compound  system  theory  remark  result
surface reaction in which Ir(chd)* and O* give Ir(cyclo[CH₂CHCHCHCHCH])* and OH* on an Ir(100) slab  chd: 1,3-cyclohexadiene  rev-vdW-DF2  this method puts whole depositions too far uphill  Δ_rE for separately adsorbed species -0.44 eV
low-cristobalite SiO₂(101) carrying 4.9 single (Q³) SiOH groups per 100 Å²  reaction O-Zr(NEtMe)3* + NH2 → O-Zr(NEtMe)2(NMeCHMe)* + NH3 (hydrogen abstraction by a radical; following O-H* + Zr(NEtMe)4 → O-Zr(NEtMe)3* + HNEtMe; the grafted Zr is bonded to one O and one OH of the surface), in-plane supercell area of 1.63 nm²  RPBE//r²SCAN+rVV10  not checked against measurements  final-state energy with the by-product desorbed, referenced to the isolated reactants -0.98 eV; overall reaction energy at the most favourable site found (isolated reactants → isolated products) -1.14 eV; energy of the adsorbed products relative to the separated reactants, prior to desorption -0.94 eV; desorption energy E_des of the gaseous product -0.04 eV